Calculated properties

Ti [P63/mmc], interstitial H atom (H(i)), additional low-lying site, H in 4-fold Ti coordination, offset by 1.76 Å from the nearest unrelaxed Ti position by DFT-r2SCAN -> net Bader charge of hydrogen -0.92 e, hydrogen atomic volume V from Bader partitioning 6.3 Å3
C2H6 adsorbate on TiN(111) capped with a saturated NH layer in place of the next N layer, adsorbed as the whole molecule, 1.08 per square nanometre by rev-vdW-DF2 (remark: not checked against measurements; an idealized termination) -> E_ads (negative for stable adsorption) -0.20 eV
InGaZnO4 [P2/m], vacant O site complexed with a Zn-on-Ga antisite (Vac(O)–Zn(Ga)), cation-ordered structure, O site coordinated by 2 Ga + 2 Zn (mean distance 1.99 Å), total magnetic moment 1 μB for q = 0 and 0 μB for q = -1 by HISS (remark: one charge is never the lowest (negative U); such values missed their lab check) -> spectral width of the emission at T = 0 K (h⁺ capture, initial q = -1) 0.49 eV
H2_ads → 2 H_ads on Rh(111) (CO precoverage = 9.9 nm⁻²), slab cell with a surface area of 1.01 nm² by r²SCAN+rVV10//rev-vdW-DF2 (remark: the same calculation in rev-vdW-DF2 missed its lab check on clean surfaces' barriers; the slab's lower magnetic state isn't used) -> Ea from the adsorbed reactant 0.05 eV, reverse barrier referenced to the products adsorbed separately 0.60 eV, saddle-point energy with respect to the gaseous reactant -0.28 eV, transition-state destabilisation relative to the clean surface, both energies referenced to the gas (positive = less stable) 0.37 eV
amorphous InGaZnO_x (In/Ga/Zn molar ratio 5/1/3), O atom (bonded to 2 In and 3 Zn; 2.93 Å from the defect) at an O vacancy holding two H (charge +2; as one H on metal and a hydroxyl; the missing O was bonded to 3 In and 1 Zn; nearest metals In at 2.0 Å, In at 2.5 Å, In at 2.6 Å, Zn at 2.6 Å and In at 3.6 Å) by DFT-r2SCAN (remark: not checked against measurements; a learned potential made the glass; without the cell's charged background, about 0.2 eV higher per unit of positive charge; with the core hole its sign may differ) -> initial-state O 1s core-level binding energy shift relative to the O average in the defect-free film 0.18 eV, initial-state oxygen 1s core-electron binding energy minus that of the same atom without the defect 0.41 eV
gas-phase reaction Ru(dmpd)2 → Ru(CH3C(CH2)CHC(CH2)CH2) + Hdmpd, Hdmpd: 2,4-dimethyl-1,3-pentadiene, dmpd: 2,4-dimethylpentadienyl by RPBE//PBE0-D3(BJ) (remark: the same calculation in ωB97M-V missed its lab check on main-group barriers; the saddle lies below the separated products) -> one-step enthalpy of activation, 298 K 236.8 kJ/mol
amorphous GaZnO_x (Ga/Zn = 5/1), O atom (bonded to 3 Ga at 1.91 to 1.95 Å), non-defective cell, melt-quench realization 1 by DFT-r2SCAN (remark: such values missed their lab check; a learned potential made the glass; the sign means little, as η is near 1) -> ¹⁷O quadrupole coupling constant (C_Q) 3.60 MHz, electric-field-gradient (EFG) asymmetry η 0.98
AlI3 adsorbed on Al-terminated θ-CuAl2(001) precovered with 3.8 (Cp) per nm², slab cell with a surface area of 1.83 nm² by r²SCAN+rVV10//rev-vdW-DF2 (remark: the same calculation in rev-vdW-DF2 missed its lab check on clean surfaces; the surface itself rearranges; an adsorbed state may be short-lived; the search may have missed a lower arrangement of the layer; the clean surface's cell may differ in width; it binds differently on the clean surface) -> weakening of adsorption relative to the clean surface (positive if weaker) 0.57 eV